Computed values

WC gives tetragonal TaRh in P4/mmm a DOS near E<sub>F</sub> (about ±0.2 eV) of 0.732 states/eV per atom and a Fermi-surface average of v<sub>F</sub> of 6.411 10⁵ m/s.

PBEsol gives rhombohedral CdSiH<sub>6</sub> in R-3 (remark: without LO-TO splitting) a highest optical phonon frequency at Γ of 1850 1/cm.